First-principles data

## a Si vacancy with added 2 H near the interface of SiO2 on Si(001) (model 3), 3.4 Å into the Si from interface 1
r2SCAN results
remark: one site in one model; a nearby site is lower; a lower state of another sort isn't counted; includes a wider rearrangement of the stack; not checked against measurements
energy of passivation with H$_2$ molecules as the source or sink of atoms (E$_F$ midway between the Si VBM and CBM, negative if exothermic): -1.33 eV

## an O vacancy with added 2 H near the interface of amorphous SiO2 on amorphous InGaZnO4, 2.2 Å into the amorphous InGaZnO4 from interface 1
r2SCAN results
remark: one site in one model; a lower structure may be missing; the passivant doesn't stay bonded at the defect; includes a wider rearrangement of the stack; an unsure charge correction; not checked against measurements
ΔE$_{pass}$ relative to H$_2$ molecules, E$_F$ at mid-gap of a-InGaZnO$_4$ (negative = exothermic): -3.52 eV

## near-interfacial V_O defect containing 2 added H atoms, a-HfO$_2$ on a-InGa$_3$Zn$_2$O$_8$, within non-crystalline HfO$_2$, 2.0 Å from interface no. 1
HSE06 results
remark: one site in one model; includes a wider rearrangement of the stack; a lower structure may be missing; the passivant doesn't stay bonded at the defect; not checked against measurements
ΔE$_{pass}$ relative to H$_2$ molecules, E$_F$ at mid-gap of a-InGa$_3$Zn$_2$O$_8$ (negative = exothermic): -3.85 eV

## Fe_Ga + H near the interface of amorphous Al$_2$O$_3$ on amorphous InGaZnO$_4$, within non-crystalline InGaZnO$_4$, 2.3 Å from interface no. 1
HSE06 results
remark: one site in one model; not checked against measurements
ΔE$_{pass}$ relative to H$_2$ molecules, E$_F$ at mid-gap of a-InGaZnO$_4$ (negative = exothermic): -2.47 eV

## N_O + H near the interface of amorphous HfO$_2$ on amorphous In$_3$GaZn$_2$O$_8$, within non-crystalline In$_3$GaZn$_2$O$_8$, 6.4 Å from interface no. 1
r2SCAN results
remark: one site in one model; includes a wider rearrangement of the stack; the passivant doesn't stay bonded at the defect; not checked against measurements
ΔE$_{pass}$ relative to H$_2$ molecules, E$_F$ at mid-gap of a-In$_3$GaZn$_2$O$_8$ (negative = exothermic): -1.40 eV